crystal  space group  theory  distance to the next valence band of its spin [eV]
GdYO3  Pnma  r²SCAN  0.01
FeF2  Pbca  r2SCAN+U  0.00
RbFeF4  P4/mmm  r2SCAN+U  0.85
C4H8MnN2O6  C2/c  r2SCAN+U+rVV10  0.02
FeSe4O10  Pnc2  r2SCAN+U  0.00
TlNpBr5  C2/c  r2SCAN+rVV10  0.25
TcICl3  Cc  r2SCAN+rVV10  0.01
La2ScVO6  P21/c  r2SCAN+U  0.00
CoCl2·6H2O  C2/m  r2SCAN+U+rVV10  0.00
Zn2FeRh3O8  R-3m  r2SCAN+U  0.06
Sr2NbVO6  I4/m  r2SCAN+U  0.00
IrBrCl6  C2/c  r2SCAN+rVV10  0.00